crystal; symmetry; system; functional; result
B2 CdSc; Pm-3m; at 1 GPa; r2SCAN; "density of states within about 0.2 eV of the Fermi level 0.829 states/eV per atom; mean Fermi velocity 4.164 10⁵ m/s; shear modulus (Hill average) 37.79 GPa; Young's modulus (Hill average) 97.63 GPa; elastic constant C11 99.66 GPa; elastic constant C12 67.35 GPa"
GaRhMn2; P4/mmm; -; WC; "density of states within about 0.2 eV of the Fermi level 0.727 states/eV per atom; mean Fermi velocity 2.963 10⁵ m/s; spin polarisation near the Fermi level -29.53 %; largest spin moment on one atom 3.258 μB"
PdPtSi2; Pmc2_1; +1.5% shear strain between [010] and [100]; PBE; "density of states within about 0.2 eV of the Fermi level 0.256 states/eV per atom; energy relative to the unstrained cell 0.790 meV/atom; shear stress 1.126 GPa"
BaCu2GeO4; P-3m1; -; r2SCAN; "density of states within about 0.2 eV of the Fermi level 0.608 states/eV per atom; spin polarisation near the Fermi level -71.52 %; largest spin moment on one atom 0.160 μB"
WReS3Se; -; sheet; PBEsol; density of states within about 0.2 eV of the Fermi level 0.476 states/eV per atom
cobalt monosilicide; F-43m; -; TPSS; density of states within about 0.2 eV of the Fermi level 0.476 states/eV per atom
Sn2CuAu; P-3m1; -; r2SCAN+D3(BJ); "density of states within about 0.2 eV of the Fermi level 0.305 states/eV per atom; mean Fermi velocity 12.08 10⁵ m/s"
NiMnP; P-62m; +2.4% biaxial strain in the (10-10) plane; rSCAN; "density of states within about 0.2 eV of the Fermi level 0.604 states/eV per atom; spin polarisation near the Fermi level -14.97 %; largest spin moment on one atom 3.165 μB"
V2S3Te; P3m1; -; PBE+rVV10L; "density of states within about 0.2 eV of the Fermi level 0.600 states/eV per atom; spin polarisation near the Fermi level -47.11 %; largest spin moment on one atom 0.778 μB"
AuAlPBr; R3m; -; PBE+D3(BJ); "density of states within about 0.2 eV of the Fermi level 0.271 states/eV per atom; mean Fermi velocity 4.368 10⁵ m/s"
NiLa2SiS6; P4/mmm; -; PBEsol; density of states within about 0.2 eV of the Fermi level 0.322 states/eV per atom
Nb2FeNaO6; P4/mmm; -; LDA+U; "density of states within about 0.2 eV of the Fermi level 0.324 states/eV per atom; spin polarisation near the Fermi level -27.35 %; largest spin moment on one atom 3.491 μB"